According to dielectric-dependent PBE0, amorphous Sc1O0.91N0.39 on Ge (remark: a learned potential made the glass; this method failed its lab check) has a computed dielectric film band gap (Eg) of 3.968 eV.
At the r2SCAN+rVV10 with HSE06 band edges level, the Sr3SiO5 (110)/hexagonal MoS2 (0001) heterojunction shows an Ev(Sr3SiO5) - Ev(MoS2) of 0.10 eV and an Ec(Sr3SiO5) - Ec(MoS2) of 4.26 eV.
At the r2SCAN+rVV10 level, I4/mmm NbGa3(101) on R-3m SrSn2As2(0001) shows an interface separation energy of 1.44 J/m^2, a shortest interatomic distance across the interface of 2.70 Å and a work function difference (NbGa3 minus SrSn2As2) of 0.74 eV.
According to r2SCAN with HSE06 band edges, Al2O3 covered by Nb3V (remark: a learned potential made the glass; doubtful) has an EF − Ev at the interface of 4.591 eV.